DFT-PBEsol predicts that IrCu6 (space group P-1) has a cell volume per atom of 12 Å³/atom.